Calculated properties

HSE06 + spin-orbit coupling gives holes in thortveitite-type In2Ge2O7 (space group C2/m) a Seebeck coefficient at 600 K (doping 1e+18 per cm³) of 803 μV/K, a Seebeck coefficient at 600 K (doping 1e+19 per cm³) of 604 μV/K, a Seebeck coefficient at 600 K (doping 1e+20 per cm³) of 407 μV/K and a Seebeck coefficient at 600 K (doping 1e+21 per cm³) of 216 μV/K.
DFT (r2SCAN) gives gamma-Y2Si2O7 (remark: without LO-TO splitting) a highest zone-center phonon of 1126 cm-1.
HSE06 + spin-orbit coupling gives hole carriers in Mg2TeO5 (space group C2/c) a Seebeck coefficient at 600 K (doping 1e+18 per cm³) of 784 μV/K, a Seebeck coefficient at 600 K (doping 1e+19 per cm³) of 585 μV/K, a Seebeck coefficient at 600 K (doping 1e+20 per cm³) of 387 μV/K and a Seebeck coefficient at 600 K (doping 1e+21 per cm³) of 194 μV/K.
DFT (r2SCAN) gives CuScZrSe4 (space group Imma) (600 K) a lattice thermal conductivity within one 100 nm grain (a) of 1.5 W/(m K), a lattice thermal conductivity within one 100 nm grain (b) of 1.4 W/(m K) and a lattice thermal conductivity within one 100 nm grain (c) of 1.3 W/(m K).
r2SCAN+rVV10 gives MgC2S2O6F6 (space group R-3) a nearest neighbours (C–F) of 1.33 Å, a nearest neighbours (S–O) of 1.45 Å and a nearest neighbours (Mg–O) of 2.05 Å.
r2SCAN+U and HSE06 predicts that K3V3O8 (space group P-3m1) has a strongest infrared line of 750 cm-1, a strongest infrared line's intensity of 6888 km/mol, a total infrared intensity of 12878 km/mol and a highest polar longitudinal frequency of 1011 cm-1.
DFT (r2SCAN) predicts that Sc3MgC (space group Pm-3m) has a highest mode slope of 7.6 cm-1/GPa, a highest mode Gruneisen parameter of 1.77, a least Gruneisen parameter of modes from 50 cm-1 of 0.43 and a bulk modulus of 88 GPa.
r2SCAN+U and HSE06 predicts that CaLaFeMoO6 (space group Pc) has a strongest infrared line of 253 cm-1, a strongest infrared line's intensity of 1436 km/mol, a total infrared intensity of 12294 km/mol and a highest polar longitudinal frequency of 710 cm-1.